{"compound": "gas-phase reaction of RhCl(PF3) with GeH4 giving the oxidative-addition product RhH(GeH3)Cl(PF3)", "method": "PBE0-D3(BJ)//ωB97X-D3(BJ)", "remark": "the same calculation in ωB97M-V missed its lab check on transition metals' reaction enthalpies", "298 K reaction enthalpy [kJ/mol]": -175.4}
{"compound": "gas-phase MoO2F2 + CH3CH(CH3)OH ⟶ MoO2(CH3CH(CH3)O)F + HF", "method": "PBE0-D3(BJ)//ωB97X-D3(BJ)", "remark": "the same calculation in ωB97M-V missed its lab check on transition metals' reaction enthalpies", "298 K reaction enthalpy [kJ/mol]": -6.1}
{"compound": "the gas-phase ligand exchange SiH2(CH3)(N(CH3)2) + AlH3 → SiH3N(CH3)2 + AlH2(CH3)", "method": "ωB97M-V//ωB97X-D3(BJ)", "remark": "not checked against measurements", "298 K reaction enthalpy [kJ/mol]": 2.8, "ΔGr at 1 bar and 100 °C [kJ/mol]": -8.3, "ΔGr at 1 bar and 200 °C [kJ/mol]": -11.3, "ΔGr at 1 bar and 300 °C [kJ/mol]": -14.3, "ΔGr at 1 bar and 400 °C [kJ/mol]": -17.3}
{"compound": "gas-phase formation of IrHF5 and GeH3F from IrF6 and GeH4 via ligand exchange", "method": "ωB97M-V//ωB97X-D3(BJ)", "remark": "not checked against measurements; strong spin-orbit coupling is left out", "298 K reaction enthalpy [kJ/mol]": -70.2, "ΔGr at 1 bar and 100 °C [kJ/mol]": -87.5, "ΔGr at 1 bar and 200 °C [kJ/mol]": -91.7, "ΔGr at 1 bar and 300 °C [kJ/mol]": -95.8, "ΔGr at 1 bar and 400 °C [kJ/mol]": -99.8}